FeZnRbCs5O5 (space group Cm, no. 8) was studied in r2SCAN+U, where its E_f equals -1.4 eV atom⁻¹. HoSmNCl3 (space group C2/m, no. 12) was studied in r2SCAN+rVV10, where its E_f equals -2.5 eV atom⁻¹. MoPaDyO6 (space group P42nm, no. 102) was studied in r2SCAN, where its E_f equals -3.2 eV atom⁻¹. Within r2SCAN, PbRuPu2 (space group P4/mmm, no. 123) is found to have an E_f of -0.3 eV atom⁻¹. In7Ni5Ca (space group Imm2, no. 44) was studied in r2SCAN, where its E_f equals -0.2 eV atom⁻¹. Within r2SCAN, AuPtSb4 (space group P21/c, no. 14) is found to have an E_f of -0.3 eV atom⁻¹. Within r2SCAN, K2PoTeO6 (space group Fm-3m) is found to have an E_f of -1.4 eV atom⁻¹. ZnAuSr (space group Pnma, no. 62) was studied in r2SCAN, where its E_f equals -0.6 eV atom⁻¹. YLuO3 (space group Pnma, no. 62) was studied in r2SCAN, where its E_f equals -3.8 eV atom⁻¹. Within r2SCAN, AlAu6Sr (space group R-3m, no. 166) is found to have an E_f of -0.4 eV atom⁻¹. Within r2SCAN, SnMgSc (space group I4/mmm, no. 139) is found to have an E_f of -0.5 eV atom⁻¹. ordered Zr1.5Ti0.5Zn (space group P4/mmm, no. 123) was studied in r2SCAN, where its E_f equals -0.2 eV atom⁻¹. Within r2SCAN, BaCaMg2In2 (space group P-3m1) is found to have an E_f of -0.4 eV atom⁻¹. Within r2SCAN, CuMgLaGe2 (space group I-4m2, no. 119) is found to have an E_f of -0.6 eV atom⁻¹. Within r2SCAN+rVV10, HgPb4Se5 (space group I4/mmm, no. 139) is found to have an E_f of -0.5 eV atom⁻¹. Within r2SCAN, Cr2LaTlO8 (space group P4/nnc, no. 126) is found to have an E_f of -2.2 eV atom⁻¹. Within r2SCAN, Au5Rb8Br (space group I-4, no. 82) is found to have an E_f of -0.5 eV atom⁻¹. Within r2SCAN, NH4BPO4F (space group P213, no. 198) is found to have an E_f of -1.7 eV atom⁻¹. Within r2SCAN+rVV10, Sn4AlSe6 (space group P1, no. 1) is found to have an E_f of -0.5 eV atom⁻¹. Within r2SCAN, CeBa2PoO6 (space group R-3, no. 148) is found to have an E_f of -2.7 eV atom⁻¹. Within r2SCAN, Sr3Pt4Si4 (space group Immm) is found to have an E_f of -1.0 eV atom⁻¹. PtHfBa (space group P4/nmm, no. 129) was studied in r2SCAN, where its E_f equals -0.8 eV atom⁻¹. HoPmRb2S4 (space group P2/m, no. 10) was studied in r2SCAN+rVV10, where its E_f equals -2.2 eV atom⁻¹. Within r2SCAN, Ru2Rh6Pt (space group C2/m) is found to have an E_f of 0.0 eV atom⁻¹.